crystal & symmetry & case & method & remark & result \\
\hline
MgNi2Sn & Fm-3m & r2SCAN structure & DFT-r2SCAN & - & ballistic conductance per area (across the (001) plane) 0.903 ×10¹⁵ S/m²; ballistic conductance per area (across the (110) plane) 0.912 ×10¹⁵ S/m²; ballistic conductance per area (across the (111) plane) 0.933 ×10¹⁵ S/m² \\
layer of adsorbed CHC on silicon-terminated CoSi$_{2}$ (111) & - & supercell area of 1.12 nm² & r2SCAN+rVV10//rev-vdW-DF2 & not checked against measurements & mean formation energy per adsorbate (0.9 per nm², against CH4(g) and H2(g)) 3.45 eV; mean formation energy per adsorbate (2.7 per nm², against CH4(g) and H2(g)) 3.46 eV; mean formation energy per adsorbate (3.6 per nm², against CH4(g) and H2(g)) 3.49 eV; mean formation energy per adsorbate (4.5 per nm², against CH4(g) and H2(g)) 3.58 eV; mean formation energy per adsorbate (5.4 per nm², against CH4(g) and H2(g)) 3.70 eV; mean formation energy per adsorbate (6.3 per nm², against CH4(g) and H2(g)) 3.75 eV \\
bare Pnma-NiSi(010) (shortest cell edge along b) & - & C atom (bonded to H, 2 C and Ni; one of 8 alike) of intact adsorbed NiCp2, adsorbate coverage of 0.89 per nm² & r2SCAN ΔSCF on r2SCAN+rVV10 geometries & not checked against measurements; the thin slab distorts; the surface is metastable, as it has a lower form; partly dissociated, with a bond stretched by over 18% & initial-state part of the C 1s shift (relative to C bonded to 4 H in gaseous CH4, after adding the adsorbate-free surface's work function) 1.62 eV \\
gaseous SiMe3(dmae)⁺ & - & doublet, cation of: (2-dimethylaminoethoxy)trimethylsilane & ωB97X-D3(BJ) & - & zero-point energy 6.969 eV \\